Calculated properties

C2H2* on Al-terminated Al3Ti(110) was studied in detailed balance with unit sticking on r2SCAN+rVV10//rev-vdW-DF2 (remark: the same calculation in rev-vdW-DF2 missed its lab check on binding energies), where its log10(k_des/s⁻¹) at 200 °C equals -8.2, its log10(k_des/s⁻¹) at 300 °C equals -3.8 and its log10(k_des/s⁻¹) at 400 °C equals -0.7.
Within optB86b-vdW on r2SCAN geometries, Ru at the Al position in hexagonal AlV2C (P6_3/mmc, #194) (remark: not checked against measurements) is found to have a heat of solution of ruthenium (references: bulk Ru and bulk Al) of 0.66 eV.
Within rev-vdW-DF2//r2SCAN+rVV10, the reaction H2O(g) → O(surface) + H2(g) on initially bare Pt(111), after adsorbing 11.2 O per nm² (0.80 nm² cell) (remark: r2SCAN+rVV10 missed its lab check; a rebuilt layer, which a real surface needn't reach; r2SCAN+rVV10's magnetism here may be an artefact) is found to have an average ΔE of reaction over the coverage range from zero to the present coverage of 1.50 eV.
Al substituting for Ga, with H added, near the a-SiO2/a-InGaZnO4 interface (z = 0.3 Å into amorphous InGaZnO4, with z = 0 at interface 1) was studied in HISS (remark: one site in one model; shallow levels aren't counted), where its charge state stable throughout the band gap of amorphous InGaZnO4 equals 1 e.
The reaction O-H* + Zr(NEtMe)4 → O-Zr(NEtMe)3* + HNEtMe (first ligand exchange) on hydroxylated monoclinic ZrO2(001), with 7.5 bridging OH per nm² (1.07 nm² cell) was studied in r2SCAN+rVV10 (remark: crowded by its periodic images), where its ΔZPE‡ (transition state minus adsorbed state) equals -0.08 eV and its ΔZPE of the transition state relative to the separated reactants equals -0.07 eV.
Within r2SCAN+rVV10, 6.25 cat.% La + 6.25 cat.% Y co-doped tetragonal ZrO2 (P42/nmc) with compensating O vacancies on 3.12% of O sites (zero stress, one Zr28La2Y2O62 special quasirandom structure (SQS)) is found to have an average Bader charge of La of 2.15 e, an average Bader charge of Zr of 2.69 e, an average Bader charge of Y of 2.26 e and an average Bader charge of O of -1.36 e.
the AlH3* + ScI3* → AlH3I* + ScI2* step on the (111) surface of Al3Sc with mixed Al/Sc termination was studied in rev-vdW-DF2 (remark: the barrier may be too low, as DFT didn't follow the whole path), where its d_TS(Sc-I), breaking bond equals 3.81 Å, its Al···I distance in the TS geometry (bond making) equals 2.58 Å, its magnitude of the imaginary vibrational wavenumber at the saddle point, slab kept rigid equals 25 1/cm, its q_Bader(ads) at the TS equals -0.87 e and its ZPE correction to the forward barrier equals 0.05 eV.
N at the As position in cubic BAs (uncharged defects, concentration 1×10^20 cm^-3) was studied in PBEsol (partly with r2SCAN force constants) + T-matrix and Boltzmann transport (remark: the same calculation in r2SCAN missed its lab check), where its average rate of phonon scattering by defects at 1.5 THz from bond-stiffness changes alone equals 0.026 ns⁻¹, its average rate of phonon scattering by defects at 2 THz from bond-stiffness changes alone equals 0.086 ns⁻¹, its average rate of phonon scattering by defects at 3 THz from bond-stiffness changes alone equals 0.73 ns⁻¹, its average rate of phonon scattering by defects at 4 THz from bond-stiffness changes alone equals 4.4 ns⁻¹, its average rate of phonon scattering by defects at 6 THz from bond-stiffness changes alone equals 33 ns⁻¹ and its average rate of phonon scattering by defects at 8 THz from bond-stiffness changes alone equals 69 ns⁻¹.
CO2* → CO* + O* on the Mo/Si-terminated (110) surface of tetragonal MoSi2 was studied in rev-vdW-DF2 (remark: this method missed its lab check), where its transition-state energy relative to the adsorbed reactant equals 0.28 eV and its saddle-point energy with respect to the gaseous reactant equals -0.67 eV.
A Ga atom (bonded to 4 O; 1.93 Å from the defect) at an O vacancy holding one H (charge +1; as H on metal; the missing O was bonded to 2 In and 1 Ga; nearest metals Ga at 1.9 Å, In at 2.4 Å, In at 2.9 Å, Zn at 3.3 Å and Zn at 4.0 Å) in low-density a-InGaZnO4 model with ρ = 4.75 g·cm⁻³ was studied in r²SCAN (remark: not checked against measurements; a learned potential made the glass; without the cell's charged background, about 0.2 eV higher per unit of positive charge; with the core hole its sign may differ), where its initial-state ΔBE(Ga 1s) vs. the Ga mean in the defect-free film equals 0.12 eV and its defect-induced initial-state shift in the Ga 1s binding energy of the same atom equals -0.22 eV.
the 180° domain wall on (10-10) in R3c LiNbO3 (the X wall, at -3% biaxial strain across the polar axis) was studied in r2SCAN+rVV10, where its domain wall thickness 2ξ from a hyperbolic tangent fit equals 1.8 Å.
Within r2SCAN-D4//ωB97X-D3(BJ) (ωB97X-V for some structures), the gas-phase reaction MoOF4 + Si(OH)(OSiH3)3 → Mo(OSi(OSiH3)3)(OH)F4 (second reactant: a molecular model of a lone silanol; surface modeled: silica) (remark: not checked against measurements) is found to have an activation enthalpy at 298 K relative to the separated reactants on the singlet surface of 57.2 kJ mol⁻¹.
the aqueous cleavage of the Si-O bond of Si(OH)3-OCH3 (a cluster model of deposited SiO2) by HF2⁻ (3 additional explicit water molecules, 1 M etchant, associative mechanism) was studied in r2SCAN-D4/SMD//B3LYP-D4 (remark: this method missed its lab check), where its G_rel of the reactant complex (RC) at 25 °C, with the infinitely separated reactants set to zero equals -2.7 kJ mol⁻¹, its relative Gibbs energy of TS1 (Si-F bond forming and H transfer, 25 °C, separated reactants taken as zero) equals 37.3 kJ mol⁻¹, its Gibbs energy change from the separated reactants to the first intermediate (adduct) at 25 °C equals 15.5 kJ mol⁻¹, its ΔG(separated reactants → TS2) at 25 °C (H transfer) equals 38.0 kJ mol⁻¹, its Gibbs energy ΔG of the 2nd intermediate (addition complex) relative to the infinitely separated reactants at 25 °C equals 10.5 kJ mol⁻¹ and its free energy of the third transition state (Si-O bond breaking) with respect to the isolated reactants at 25 °C equals 12.9 kJ mol⁻¹.
wurtzite AlN with 8.33% Y on the cation sublattice ((0001) film, ε_xx = ε_yy = +2%, single SQS cell (Al44Y4N48)) was studied in LDA (remark: the same calculation in r2SCAN+rVV10 missed its lab check), where its piezoelectric coupling coefficient k_t^2 equals 16.6 %.
Within rev-vdW-DF2, atomic Cl adsorbed on bare ZrN(100) (coverage 0.73 per nm²) (remark: the same calculation in r2SCAN+rVV10 missed its lab check; the program warned about an electronic state) is found to have a ΔE_ads (negative means binding) of -4.62 eV and an adsorption energy E_ads, with ½ E(Cl2) as the adsorbate reference of -3.20 eV.
zincblende Al0.67Sc0.33N with 6.25% Hf and 2.08% charge-compensating vacancies on the cation sublattice (zero stress, one Al28Sc16Hf3N48 special quasirandom structure (SQS)) was studied in r2SCAN+rVV10 (remark: not checked against measurements), where its energy relative to the wurtzite phase equals 143.9 meV per formula unit.
Within r2SCAN-D4//ωB97X-D3(BJ), gaseous GaMe2(O2CH) (name: (formato)dimethylgallium) (remark: not checked against measurements) is found to have a VIE of 9.84 eV, a first adiabatic ionization energy of 9.01 eV, an adiabatic electron affinity including structural rearrangement of the anion of 0.13 eV and a vertical detachment energy (VDE) of the structurally rearranged anion of 1.86 eV.
Within r2SCAN on r2SCAN+rVV10 geometries, an N atom (in C8H24N4Ta; bonded to 2 C and Ta, and to Ru of the surface; one of 3 alike) of the adsorbed product of the step Ta(NMe2)5 → Ta(NMe2)4* + NMe2* on uncovered (0001) face of ruthenium (adsorption density 0.99 nm⁻²) (remark: the product may have lower forms) is found to have a ground-state q_Bader(N) of -1.18 e, a N Bader charge (core-hole state, incl. hole charge) of -1.18 e, a number of electrons gained by the adsorbate on core-hole formation from Bader analysis, which overestimates the charge transfer of 0.76 and an initial-state N 1s CLS range over like atoms (max − min) of 0.06 eV.
Within r²SCAN, the fluorine-decorated oxygen vacancy close to the a-Al2O3/bixbyite-In2O3(001) interface (z = 5.2 Å into amorphous Al2O3, with z = 0 at interface 1) (remark: one site in one model; a nearby site is lower; a lower state of another sort isn't counted; a lower structure may be missing; includes a wider rearrangement of the stack; not checked against measurements) is found to have a binding energy (positive if bound) relative to interstitial F 5.2 Å into the amorphous Al2O3 (Fermi level at the VBM of bixbyite In2O3) of 4.16 eV, a binding energy (positive if bound) relative to interstitial F 5.2 Å into the amorphous Al2O3 (Fermi level at mid-gap of bixbyite In2O3) of 4.16 eV and a binding energy (positive if bound) relative to interstitial F 5.2 Å into the amorphous Al2O3 (Fermi level at the CBM of bixbyite In2O3) of 4.16 eV.
Within r2SCAN ΔSCF on r2SCAN+rVV10 geometries, a C atom (in C2H6O2Si; bonded to 3 H and O; one of 2 alike) of the adsorbed product of the step O-Si(nPr)(OMe)2* + H → O-Si(OMe)2* + C3H8 (earlier: Si(nPr)(OMe)3 binds at O-H and loses OMe as MeOH) on (101) face of alpha-cristobalite SiO2 carrying 4.9 hydroxyls per square nanometre as single silanols (adsorption density 0.61 nm⁻²) (remark: its lab check passed, but had no case like this; the product may have lower forms) is found to have a C 1s binding energy (referenced to the vacuum level of the adsorbate-free surface, calibrated to one measured line) of 292.40 eV.
Within r2SCAN+rVV10, the reaction Si-N + H2 → Si-H + H-N of one molecule with one Si-N bond in amorphous hydrogenated silicon-rich nitride (SiN:H) with 13 atomic percent hydrogen (simulation cell Si52N56H16) (at the TS geometry, for one 1.71 Å bond chosen as representative, with 4 N around the Si under attack and 3 Si around the leaving N, at 105° and 117° to the bond) (remark: the glass is a bond-switching model; other bonds change too; the attacked bond doesn't fully break) is found to have a wavenumber of the imaginary mode with the remaining glass immobilised of 1421 1/cm, a leaving-group distance d(Si–N_lg) at the attacked Si of 1.81 Å, an interatomic distance from the attacked Si center to the attacking H of the reacting molecule of 1.67 Å, a d(H_attacking–H_transferred) of 1.13 Å and a separation between the departing nitrogen and the hydrogen being transferred of 1.27 Å.
A top Al atom (originally bonded to 3 O) carrying 1 OCH3 (the surface has 1 H on its O atoms) on α-Al2O3 (0001), clean surface (cell area 1.37 nm²) was studied in r2SCAN+rVV10, where its net Bader charge on the Al atom equals 2.58 e, its total Bader charge of the ligands equals -0.87 e, its Δz(Al), outward positive equals 0.56 Å, its shortest Al–surface bond length equals 1.73 Å and its number of remaining Al–surface bonds equals 3.
an isolated neutral Cu–Os atom pair (lowest state found, E(AB) − E(A) − E(B)) was studied in scalar-relativistic LDA (remark: not checked against measurements; lacks spin-orbit coupling, which matters here), where its interatomic potential energy U(r) at r = 1 Å equals 148.7 eV, its interatomic potential energy U(r) at r = 1.1 Å equals 89.84 eV, its interatomic potential energy U(r) at r = 1.2 Å equals 54.29 eV, its interatomic potential energy U(r) at r = 1.3 Å equals 32.67 eV, its interatomic potential energy U(r) at r = 1.4 Å equals 19.42 eV and its interatomic potential energy U(r) at r = 1.5 Å equals 11.25 eV.
Within ωB97X-D3(BJ), gaseous CF2Br2⁻ (doublet, anion of: dibromodifluoromethane) is found to have a Hirshfeld partial charge on carbon of 0.03 e, a q_Hirshfeld per F atom of -0.11 e, a least positive Hirshfeld partial charge among the bromine atoms of -0.56 e, a most positive Hirshfeld charge on a single Br atom of -0.25 e, a Hirshfeld atomic spin population of carbon of 0.41 and a Hirshfeld atomic spin population of each F of 0.03.
wurtzite AlN with 16.7% Lu on the cation sublattice ((0001) film, ε_xx = ε_yy = 0%, single SQS cell (Al40Lu8N48)) was studied in PBEsol (remark: not checked against measurements), where its v_L along c at constant D equals 7.92 km/s.
the gas-phase reaction cyclo[CHCHCHCHCHCHCHCH] → cyclo[CCHCHCHCHCHCHCH] + H was studied in rev-vdW-DF2//PBE0-D3(BJ), where its enthalpy change for the reaction at 298 K equals 379.4 kJ mol⁻¹.
Within r²SCAN, a P–O defect pair (P_C–O_i) in 4H-SiC (4H host, defect of charge -1 at the C site having 4 Si atoms 1.89 Å away) is found to have an atoms-in-molecules (AIM) charge of one silicon atom 0.3 Å from the defect's center of 2.80 e, an average partial charge from Bader analysis of 2 carbon atoms 1.9 Å away from the defect center of -2.70 e, an atoms-in-molecules (AIM) charge of one carbon atom 2.0 Å from the defect's center of -2.68 e, an average partial charge from Bader analysis of 2 silicon atoms 3.0 Å away from the defect center of 2.78 e, an atoms-in-molecules (AIM) charge of one silicon atom 3.1 Å from the defect's center of 2.71 e and an average partial charge from Bader analysis of 3 silicon atoms 3.3 Å away from the defect center of 2.67 e.
Within DD-PBE0 on HSE06 geometries, a H–H defect pair (H_i–H_i) in beta-Si3N4 (P6_3/m, #176) (charge -1, spin 1/2, about Cs symmetry, nucleus: N with 3 Si at 1.70 to 1.74 Å, 1.74 Å from the atom with the most spin) (remark: this charge is never the stable one) is found to have an isotropic ¹⁴N hfcc of 64.0 MHz, an axial part b of the ¹⁴N hyperfine interaction (A∥ = a_iso + 2b) of 3.08 MHz, a ¹⁴N quadrupole coupling constant e²qQ/h of -1.86 MHz and a site spin magnetisation (Voronoi-cell integration) of 0.089 electrons.
a bilayer of WSSe (Se-W-S from the bottom) on WSe2 midway between AbA BcB and AbA CaC stacking (anion positions in capital letters, lowest plane first, strained to remove the lattice mismatch) was studied in RPA@PBEsol on r2SCAN+rVV10 geometries (remark: not checked against measurements; sensitive to the layer spacing, which this method didn't relax), where its stacking energy relative to AbA BcB equals 13.96 meV per unit cell.
the reaction I2* → 2 I* on Al-terminated γ-TiAl(110) was studied in harmonic transition-state theory on rev-vdW-DF2 (remark: this method missed its lab check on barriers; the saddle is mainly another motion than the bond's breaking), where its log10(k_1/s⁻¹), forward step, T = 200 °C equals 10.8, its log10(k_1/s⁻¹), forward step, T = 300 °C equals 11.1, its log10(k_1/s⁻¹), forward step, T = 400 °C equals 11.3, its log10 of the backward rate constant in site⁻¹ s⁻¹ at 300 °C and unit coverages equals -3.5 and its log10 of the fraction of gas-phase collisions with the surface that lead to reaction at 300 °C equals 0.0.
Within binary-encounter-Bethe (BEB) theory on Hartree-Fock orbitals with an ωB97M-V threshold, gaseous Zr(CH2tBu)Cl3 (name: trichloro(neopentyl)zirconium) (remark: not checked against measurements; Hartree-Fock's electronic state may differ from DFT's) is found to have a Maxwellian electron-impact ionization rate coefficient at T_e = 2 eV of 3.6e-16 m³/s, a Maxwellian electron-impact ionization rate coefficient at T_e = 3 eV of 3.6e-15 m³/s, a Maxwellian electron-impact ionization rate coefficient at T_e = 5 eV of 2.8e-14 m³/s and a Maxwellian electron-impact ionization rate coefficient at T_e = 10 eV of 1.6e-13 m³/s.
An Al atom (bonded to O and 2 C, and to 2 O of the surface) of intact adsorbed AlMe2(OiPr) on hydroxylated monoclinic HfO2(-111), with 2.3 terminal OH and 2.3 bridging OH per nm² (coverage 0.76 per nm²) was studied in r2SCAN+rVV10, where its r(Al-O) equals 1.88 Å, its smallest bonded Al–C distance equals 2.01 Å, its distance from Al to its farthest bonded C neighbor equals 2.08 Å, its shortest adsorbate–surface Al–O distance equals 1.88 Å, its maximum Al–O bond distance to the substrate equals 1.97 Å and its height relative to the topmost heavy atom of the surface before adsorption equals 0.6 Å.